Calculated properties

transition-state theory on HSE06-D3(BJ)//r2SCAN+rVV10 run on amorphous SiO2 film surface with an areal OH density of 4.1/nm², reaction O-H* + Ru(tmm)(CO)3 → O-Ru(CO)3(tmm·H)* (Ru(tmm)(CO)3 = tricarbonyl(trimethylenemethane)ruthenium) at a full inhibitor layer of tris(dimethylamino)(methyl)silane (bound by SiMe(NMe2)3 + H* → SiC5H15N2* + C2H7N; 1.4 per nm²), less one molecule per cell,, 1.45 nm² cell, gas at 10 Pa (remark: not checked against measurements; one patch of a glass that a learned potential made; the product can fall back, so it assumes a further step that takes 1 s; the slab has a lower form; with estimated vibrations) finished: log10(r_net / s⁻¹) per site at 150 °C, competing reactions neglected = -4.8, log10(r_net / s⁻¹) per site at 250 °C, competing reactions neglected = -4.4, log10(r_net / s⁻¹) per site at 350 °C, competing reactions neglected = -5.6
transition-state theory on r2SCAN+rVV10 run on bare Ru(0001) slab, reaction Ta(NMe2)5 → Ta(NMe2)4* + NMe2* (Ta(NMe2)5 = pentakis(dimethylamido)tantalum) at a full inhibitor layer of acetylacetone (enol) (bound by Hacac → C5H7O2* + ½ H2; 2.5 per nm²), less one molecule per cell,, 1.57 nm² cell, gas at 10 Pa (remark: not checked against measurements; a product has no bond to the surface, and might desorb; with estimated vibrations) finished: log10(r_net / s⁻¹) per site at 150 °C, competing reactions neglected = -25.5, log10(r_net / s⁻¹) per site at 250 °C, competing reactions neglected = -21.9, log10(r_net / s⁻¹) per site at 350 °C, competing reactions neglected = -19.9
transition-state theory on r2SCAN+rVV10 run on (110)-oriented W with a (2×1) superstructure of O in threefold hollows (one O per two surface W atoms), reaction H2 → H* + H* (on the surface's metal atoms), 1.13 nm² cell, gas at 10 Pa (remark: this method missed its lab check on barriers; assumes that the H is carried off) finished: log10(r_net / s⁻¹) per site at 150 °C, competing reactions neglected = 3.2, log10(r_net / s⁻¹) per site at 250 °C, competing reactions neglected = 3.3, log10(r_net / s⁻¹) per site at 350 °C, competing reactions neglected = 3.4, log10(r_net / s⁻¹) per site at 450 °C, competing reactions neglected = 3.5
transition-state theory on r2SCAN+rVV10 run on NH2/NH-terminated amorphous Si3N4 (4.3 NH2/nm², 4.3 NH/nm²), reaction [C5H7O2]* + MoCp2H2 → H* + [C5H7O2]MoH(C5H5)2 (MoCp2H2 = bis(cyclopentadienyl)dihydridomolybdenum) at a full inhibitor layer of acetylacetone (enol) (bound by Hacac + NH2* → C5H7O2* + NH3; 3.4 per nm²), 1.16 nm² cell, gas at 10 Pa (remark: not checked against measurements; a structure isn't fully relaxed; from a constrained structure, not a true saddle; its edge-sharing tetrahedra may be unusually reactive; one patch of a glass that a learned potential made; the final products' energy is unknown; the slab has a lower form; with estimated vibrations) finished: log10(r_net / s⁻¹) per site at 150 °C, competing reactions neglected = -69.4, log10(r_net / s⁻¹) per site at 250 °C, competing reactions neglected = -56.5, log10(r_net / s⁻¹) per site at 350 °C, competing reactions neglected = -47.7